Computed values

C16H38Br2N2O2 (P-1) / r2SCAN+rVV10 / elastic constant (C45): 3.6 GPa / elastic constant (C46): 2.4 GPa / elastic constant (C56): 5.7 GPa
hexagonal BaTiO3 / r2SCAN / mean Bader basin volume (Ba): 21.2 Å³ / mean Bader basin volume (Ti): 6.9 Å³ / mean Bader basin volume (O): 12.7 Å³
SnMoO2 (P2/c) / r2SCAN+U / mean Bader basin volume (Sn): 23.2 Å³ / mean Bader basin volume (Mo): 12.7 Å³ / mean Bader basin volume (O): 12.4 Å³
C12H16N6O10 (P-1) / r2SCAN+rVV10 / elastic constant (C45): 1.4 GPa / elastic constant (C46): 1.1 GPa / elastic constant (C56): 0.8 GPa